DFT results

| Formula | Case | Method | Remark | Result |
|---|---|---|---|---|
| H-covered diamond(110) | reaction NH2(g) + H* → NH3(g) (abstraction by a radical) at a surface C atom, 1.07 nm² cell | transition-state theory on r²SCAN+rVV10 | this method missed its lab check on barriers | log10 of the rate of crossing the barrier in s⁻¹ (from the gas at 1 Torr, per free site, 700 °C) 4.1; log10 of the rate of crossing the barrier in s⁻¹ (from the gas at 1 Torr, per free site, 900 °C) 4.1; log10 of the rate of crossing the barrier in s⁻¹ (from the gas at 1 Torr, per free site, 1100 °C) 4.1 |
| α-cristobalite SiO2(101) surface with 4.9 NH2/nm² | reaction N-H* + GaMe3 → N-GaMe2* + CH4 (first ligand exchange), 1.63 nm² cell | transition-state theory on HSE06-D3(BJ)//r²SCAN+rVV10 with a ωB97M-V cluster correction | r2SCAN+rVV10 missed its lab check on barriers; the surface is metastable, as it has a lower form | log10 of the rate of crossing the barrier in s⁻¹ (from the gas at 1 Torr, per free site, 200 °C) -4.3; log10 of the rate of crossing the barrier in s⁻¹ (from the gas at 1 Torr, per free site, 300 °C) -3.5; log10 of the rate of crossing the barrier in s⁻¹ (from the gas at 1 Torr, per free site, 400 °C) -2.9; log10 of the rate constant of crossing the barrier in s⁻¹ (from the adsorbed state, 100 °C) -7.4; log10 of the rate constant of crossing the barrier in s⁻¹ (from the adsorbed state, 200 °C) -3.2; log10 of the rate constant of crossing the barrier in s⁻¹ (from the adsorbed state, 300 °C) -0.4 |
| clean GaAs(111)B-2×2 | reaction H2O(g) → OH* + H* (dissociative adsorption) at two atoms of one trimer (bare As and bare As), 1.66 nm² cell | transition-state theory on RPBE//r²SCAN+rVV10 | r2SCAN+rVV10 missed its lab check on barriers | log10 of the rate of crossing the barrier in s⁻¹ (from the gas at 1 Torr, per free site, 400 °C) -14.8; log10 of the rate of crossing the barrier in s⁻¹ (from the gas at 1 Torr, per free site, 550 °C) -11.5; log10 of the rate of crossing the barrier in s⁻¹ (from the gas at 1 Torr, per free site, 700 °C) -9.2 |
| H-ended Ge(111), one H bonded to each top-layer Ge atom | reaction Ge-H* + Si2Cl6 → Ge-Si(SiCl3)Cl2* + HCl (ligand exchange on a hydrogen-ended surface; SiCl3 = trichlorosilyl), 1.25 nm² cell | transition-state theory on RPBE//r²SCAN+rVV10 | not checked against measurements | log10 of the rate of crossing the barrier in s⁻¹ (from the gas at 1 Torr, per free site, 100 °C) -37.2; log10 of the rate of crossing the barrier in s⁻¹ (from the gas at 1 Torr, per free site, 200 °C) -29.2; log10 of the rate of crossing the barrier in s⁻¹ (from the gas at 1 Torr, per free site, 300 °C) -23.9; log10 of the rate of crossing the barrier in s⁻¹ (from the gas at 1 Torr, per free site, 400 °C) -20.2 |
| β-Si3N4(0001) with 6.0 NH2 and 6.0 NH per nm² | etch step (*N)TiF3 + HCl(g) → *NH + TiClF3(g) (HCl breaking the last Ti-N back bond; once the site has reacted with 2 HF; Ti in place of the reacting Si atom; the site also has a dative bond to *NH; the site also has a dative bond to *NH2), 1.50 nm² cell | transition-state theory on r²SCAN+rVV10 | this method missed its lab check on barriers; a higher saddle may lie on the way; a lower path may exist; the reference surface relaxed to a lower form | log10 of the rate of crossing the barrier in s⁻¹ (from the gas at 1 Torr, per free site, 250 °C) -26.0; log10 of the rate of crossing the barrier in s⁻¹ (from the gas at 1 Torr, per free site, 600 °C) -14.4 |
| silicon (100) surface in the 2×1 reconstruction with one hydrogen atom at each end of every dimer | etch step H2O2(g) → H2O (near the surface, with no covalent bond to it) + O (on the site's neighbour Si and the site's own Si), with the surface's Si-Si (the named bond) parted (the first reaction of H2O2 near the Si-Si back bond of (*Si)2(*SiH)Si(OH)), 1.18 nm² cell | transition-state theory on rev-vdW-DF2//r²SCAN+rVV10 | r2SCAN+rVV10 missed its lab check on barriers; a lower path may exist; another bond may react more easily | log10 of the rate of crossing the barrier in s⁻¹ (from the gas at 1 Torr, per free site, 25 °C) -1.6; log10 of the rate of crossing the barrier in s⁻¹ (from the gas at 1 Torr, per free site, 250 °C) -0.2; log10 of the rate of crossing the barrier in s⁻¹ (from the gas at 1 Torr, per free site, 600 °C) 0.7; log10 of the rate constant of crossing the barrier in s⁻¹ (from the adsorbed state, 25 °C) 2.3; log10 of the rate constant of crossing the barrier in s⁻¹ (from the adsorbed state, 250 °C) 6.6; log10 of the rate constant of crossing the barrier in s⁻¹ (from the adsorbed state, 600 °C) 9.0 |
| ScF3(100) at its sixfold site | ligand transfer F* + SiCl4 → Cl* + SiFCl3, which hands Cl to a top Sc atom (originally bonded to 6 F), 1.62 nm² cell | transition-state theory on HSE06-D3(BJ)//r²SCAN+rVV10 | r2SCAN+rVV10 missed its lab check on barriers; this method's largest rise lies between other states | log10 of the rate of crossing the barrier in s⁻¹ (from the gas at 1 Torr, per free site, 150 °C) 3.5; log10 of the rate of crossing the barrier in s⁻¹ (from the gas at 1 Torr, per free site, 250 °C) 2.9; log10 of the rate of crossing the barrier in s⁻¹ (from the gas at 1 Torr, per free site, 350 °C) 2.5; log10 of the rate constant of crossing the barrier in s⁻¹ (from the adsorbed state, 150 °C) 7.4; log10 of the rate constant of crossing the barrier in s⁻¹ (from the adsorbed state, 250 °C) 8.2; log10 of the rate constant of crossing the barrier in s⁻¹ (from the adsorbed state, 350 °C) 8.7 |
| adsorbate-free InN(10-10) | reaction PH3(g) → PH2* + H* (dissociative adsorption; PH2 goes to the N atom and H to the In atom) at two bonded surface atoms (bare In and bare N), 1.61 nm² cell | transition-state theory on rev-vdW-DF2//r²SCAN+rVV10 | r2SCAN+rVV10 missed its lab check on barriers | log10 of the rate of crossing the barrier in s⁻¹ (from the gas at 1 Torr, per free site, 400 °C) 4.4; log10 of the rate of crossing the barrier in s⁻¹ (from the gas at 1 Torr, per free site, 550 °C) 3.9; log10 of the rate of crossing the barrier in s⁻¹ (from the gas at 1 Torr, per free site, 700 °C) 3.7; log10 of the rate constant of crossing the barrier in s⁻¹ (from the adsorbed state, 400 °C) 6.5; log10 of the rate constant of crossing the barrier in s⁻¹ (from the adsorbed state, 550 °C) 7.5; log10 of the rate constant of crossing the barrier in s⁻¹ (from the adsorbed state, 700 °C) 8.1 |
| OH-covered bixbyite In2O3(111), bridging OH site density 3.4 per nm² | reaction O-H* + SnCl4 → O-SnCl3* + HCl (first ligand exchange), 1.78 nm² cell | transition-state theory on RPBE//r²SCAN+rVV10 | r2SCAN+rVV10 missed its lab check on barriers; a lower path may exist | log10 of the rate of crossing the barrier in s⁻¹ (from the gas at 1 Torr, per free site, 400 °C) -6.3; log10 of the rate constant of crossing the barrier in s⁻¹ (from the adsorbed state, 100 °C) -1.2; log10 of the rate constant of crossing the barrier in s⁻¹ (from the adsorbed state, 200 °C) 1.9 |
| bare rutile GeO2(110) | etch step CF3I(g) → CF3 (on 1 O) + I (on 1 Ge) (CF3I breaking its C-I bond), 1.07 nm² cell | transition-state theory on HSE06-D3(BJ)//r²SCAN+rVV10 | not checked against measurements; sensitive to the slab's thickness | log10 of the rate of crossing the barrier in s⁻¹ (from the gas at 1 Torr, per free site, 250 °C) -10.6; log10 of the rate of crossing the barrier in s⁻¹ (from the gas at 1 Torr, per free site, 600 °C) -5.7; log10 of the rate constant of crossing the barrier in s⁻¹ (from the adsorbed state, 25 °C) -19.9; log10 of the rate constant of crossing the barrier in s⁻¹ (from the adsorbed state, 250 °C) -5.9; log10 of the rate constant of crossing the barrier in s⁻¹ (from the adsorbed state, 600 °C) 1.5 |
| LaF3(0001) | ligand transfer F* + SiHCl(CH3)2 → H* + SiFCl(CH3)2, which hands H to a top La atom (originally bonded to 9 F), 1.33 nm² cell | transition-state theory on rev-vdW-DF2//r²SCAN+rVV10 | r2SCAN+rVV10 missed its lab check on barriers; a higher saddle may lie on the way; a lower path may exist; the barrier may be largely the molecule's release from another site; the products lie above the transition state; the saddle covers only a later part of the step | log10 of the rate of crossing the barrier in s⁻¹ (from the gas at 1 Torr, per free site, 150 °C) -8.3; log10 of the rate of crossing the barrier in s⁻¹ (from the gas at 1 Torr, per free site, 250 °C) -6.8; log10 of the rate of crossing the barrier in s⁻¹ (from the gas at 1 Torr, per free site, 350 °C) -5.7; log10 of the rate constant of crossing the barrier in s⁻¹ (from the adsorbed state, 150 °C) -1.0; log10 of the rate constant of crossing the barrier in s⁻¹ (from the adsorbed state, 250 °C) 1.4; log10 of the rate constant of crossing the barrier in s⁻¹ (from the adsorbed state, 350 °C) 3.1 |
| adsorbate-free GaSb(110) | reaction Ga(CH3)3(g) → Ga(CH3)2* + CH3* (dissociative adsorption; Ga(CH3)2 goes to the Sb atom and CH3 to the Ga atom) at two bonded surface atoms (bare Ga and bare Sb), 1.58 nm² cell | transition-state theory on r²SCAN+rVV10 | this method missed its lab check on barriers | log10 of the rate of crossing the barrier in s⁻¹ (from the gas at 1 Torr, per free site, 400 °C) 3.6; log10 of the rate of crossing the barrier in s⁻¹ (from the gas at 1 Torr, per free site, 550 °C) 2.8; log10 of the rate of crossing the barrier in s⁻¹ (from the gas at 1 Torr, per free site, 700 °C) 2.3; log10 of the rate constant of crossing the barrier in s⁻¹ (from the adsorbed state, 400 °C) 10.3; log10 of the rate constant of crossing the barrier in s⁻¹ (from the adsorbed state, 550 °C) 10.6; log10 of the rate constant of crossing the barrier in s⁻¹ (from the adsorbed state, 700 °C) 10.8 |
| amorphous Si2N2O with 1.7 × 10¹⁴ NH2/cm², 3.4 × 10¹⁴ OH/cm² and 3.4 × 10¹⁴ NH/cm² | etch step (*N)(*O)2Si(NH2) + HF(g) → (*N)(*O)SiF(NH2) + *OH (HF breaking the Si-O back bond), at the Si that starts bonded to O at 1.63, O at 1.64, N at 1.71 and N at 1.72 Å, whose 1.63 Å bond breaks, 1.18 nm² cell | transition-state theory on rev-vdW-DF2//r²SCAN+rVV10 | r2SCAN+rVV10 missed its lab check on barriers; its edge-sharing tetrahedra may be unusually reactive; one patch of a glass that a learned potential made; one site of one small amorphous model; the surface is metastable, as it has a lower form | log10 of the rate of crossing the barrier in s⁻¹ (from the gas at 1 Torr, per free site, 250 °C) 1.2; log10 of the rate of crossing the barrier in s⁻¹ (from the gas at 1 Torr, per free site, 600 °C) 1.7; log10 of the rate constant of crossing the barrier in s⁻¹ (from the adsorbed state, 25 °C) -4.1; log10 of the rate constant of crossing the barrier in s⁻¹ (from the adsorbed state, 250 °C) 3.3; log10 of the rate constant of crossing the barrier in s⁻¹ (from the adsorbed state, 600 °C) 7.3 |
| amorphous HfF4 | ligand transfer F* + HBr → Br* + HF, which hands Br to a top Hf atom (originally bonded to 6 F), 1.39 nm² cell | transition-state theory on rev-vdW-DF2//r²SCAN+rVV10 | r2SCAN+rVV10 missed its lab check on barriers; one site of one small amorphous model; the products lie above the transition state | log10 of the rate of crossing the barrier in s⁻¹ (from the gas at 1 Torr, per free site, 150 °C) 1.9; log10 of the rate of crossing the barrier in s⁻¹ (from the gas at 1 Torr, per free site, 250 °C) 1.9; log10 of the rate of crossing the barrier in s⁻¹ (from the gas at 1 Torr, per free site, 350 °C) 2.0; log10 of the rate constant of crossing the barrier in s⁻¹ (from the adsorbed state, 150 °C) 8.6; log10 of the rate constant of crossing the barrier in s⁻¹ (from the adsorbed state, 250 °C) 9.4; log10 of the rate constant of crossing the barrier in s⁻¹ (from the adsorbed state, 350 °C) 10.0 |
| 3C-SiC(001)-2×1 with the rest of the surface covered by H | reaction H(g) + Cl* → HCl(g) (abstraction by a radical) at a surface Si atom, a neighbouring Si bears H, 1.52 nm² cell | transition-state theory on ωB97M-V//r²SCAN+rVV10 | r2SCAN+rVV10 missed its lab check on barriers | log10 of the rate of crossing the barrier in s⁻¹ (from the gas at 1 Torr, per free site, 1100 °C) 3.1; log10 of the rate of crossing the barrier in s⁻¹ (from the gas at 1 Torr, per free site, 1350 °C) 3.5; log10 of the rate of crossing the barrier in s⁻¹ (from the gas at 1 Torr, per free site, 1600 °C) 3.8 |
| hydroxylated α-phase Al2O3(0001) at 15.3 bridging OH per nm² | reaction O-GaEt2* + H2O → O-GaEt(OH)* + C2H6 (co-reactant's ligand exchange; following O-H* + GaEt3 → O-GaEt2* + C2H6; the grafted Ga is bonded to one O and one OH of the surface), 1.37 nm² cell | transition-state theory on HSE06-D3(BJ)//r²SCAN+rVV10 | r2SCAN+rVV10 missed its lab check on barriers | log10 of the rate of crossing the barrier in s⁻¹ (from the gas at 1 Torr, per free site, 100 °C) -4.4; log10 of the rate of crossing the barrier in s⁻¹ (from the gas at 1 Torr, per free site, 200 °C) -3.0; log10 of the rate of crossing the barrier in s⁻¹ (from the gas at 1 Torr, per free site, 300 °C) -2.0; log10 of the rate of crossing the barrier in s⁻¹ (from the gas at 1 Torr, per free site, 400 °C) -1.3; log10 of the rate constant of crossing the barrier in s⁻¹ (from the adsorbed state, 100 °C) -0.8; log10 of the rate constant of crossing the barrier in s⁻¹ (from the adsorbed state, 200 °C) 2.2 |
| fluorinated (-111)-oriented slab of monoclinic ZrO2 with 18.0 × 10¹⁴ fluorine atoms per cm² | ligand transfer F* + AlCl(CH3)2 → Cl* + AlF(CH3)2, which hands Cl to a top Zr atom (originally bonded to 5 F and 3 O; already with 1 Cl in place of as many F), 1.33 nm² cell | transition-state theory on r²SCAN+rVV10 | this method missed its lab check on barriers; a lower path may exist; the products lie above the transition state; the starting surface has a lower form; the surface is metastable, as it has a lower form | log10 of the rate of crossing the barrier in s⁻¹ (from the gas at 1 Torr, per free site, 350 °C) 3.9; log10 of the rate constant of crossing the barrier in s⁻¹ (from the adsorbed state, 150 °C) 3.3; log10 of the rate constant of crossing the barrier in s⁻¹ (from the adsorbed state, 250 °C) 5.1; log10 of the rate constant of crossing the barrier in s⁻¹ (from the adsorbed state, 350 °C) 6.2 |
| Si0.5Ge0.5(100) with Si–OH and Ge–H on each Si–Ge dimer, placed on alternate sides of the dimer row | reaction O-H* + AlMe3 → O-AlMe2* + CH4 (first ligand exchange), 1.22 nm² cell | transition-state theory on rev-vdW-DF2//r²SCAN+rVV10 | r2SCAN+rVV10 missed its lab check on barriers; one random arrangement of the alloy | log10 of the rate of crossing the barrier in s⁻¹ (from the gas at 1 Torr, per free site, 400 °C) 4.2; log10 of the rate constant of crossing the barrier in s⁻¹ (from the adsorbed state, 100 °C) 7.2; log10 of the rate constant of crossing the barrier in s⁻¹ (from the adsorbed state, 200 °C) 8.5; log10 of the rate constant of crossing the barrier in s⁻¹ (from the adsorbed state, 300 °C) 9.3; log10 of the rate constant of crossing the barrier in s⁻¹ (from the adsorbed state, 400 °C) 9.9 |
| bare InP(111)A(2×2) slab | reaction CBr4(g) → CBr3* + Br* (dissociative adsorption; CBr3 goes to the P atom and Br to the In atom) at two bonded surface atoms (bare In and bare P), 1.80 nm² cell | transition-state theory on RPBE//r²SCAN+rVV10 | r2SCAN+rVV10 missed its lab check on barriers; a spin crossing wasn't calculated; this method's largest rise lies between other states | log10 of the rate of crossing the barrier in s⁻¹ (from the gas at 1 Torr, per free site, 400 °C) -2.3; log10 of the rate of crossing the barrier in s⁻¹ (from the gas at 1 Torr, per free site, 550 °C) -1.5; log10 of the rate of crossing the barrier in s⁻¹ (from the gas at 1 Torr, per free site, 700 °C) -0.9 |
| CoCl2(10-14) | ligand transfer Cl* + CF3COOH → CF3COO* + HCl, which hands CF3COO to a top Co atom (originally bonded to 5 Cl), 1.49 nm² cell | transition-state theory on RPBE//r²SCAN+rVV10 | r2SCAN+rVV10 missed its lab check on barriers; a lower path may exist | log10 of the rate of crossing the barrier in s⁻¹ (from the gas at 1 Torr, per free site, 150 °C) -10.4; log10 of the rate of crossing the barrier in s⁻¹ (from the gas at 1 Torr, per free site, 250 °C) -8.5; log10 of the rate of crossing the barrier in s⁻¹ (from the gas at 1 Torr, per free site, 350 °C) -7.1; log10 of the rate constant of crossing the barrier in s⁻¹ (from the adsorbed state, 150 °C) 1.2 |
| otherwise unpassivated AlSb(110) surface | reaction PH3(g) + CH3* → PH2* + CH4(g) (exchange with a surface group; the molecule's H atom bonds to the surface group's C atom, and the rest of the molecule stays on the surface) at a surface Al atom, a neighbouring Sb bears H, 1.61 nm² cell | transition-state theory on HSE06-D3(BJ)//r²SCAN+rVV10 | not checked against measurements; the barrier may be largely the molecule's release from another site | log10 of the rate of crossing the barrier in s⁻¹ (from the gas at 1 Torr, per free site, 400 °C) 0.9; log10 of the rate of crossing the barrier in s⁻¹ (from the gas at 1 Torr, per free site, 550 °C) 1.1; log10 of the rate of crossing the barrier in s⁻¹ (from the gas at 1 Torr, per free site, 700 °C) 1.3; log10 of the rate constant of crossing the barrier in s⁻¹ (from the adsorbed state, 400 °C) 2.4; log10 of the rate constant of crossing the barrier in s⁻¹ (from the adsorbed state, 550 °C) 4.1; log10 of the rate constant of crossing the barrier in s⁻¹ (from the adsorbed state, 700 °C) 5.3 |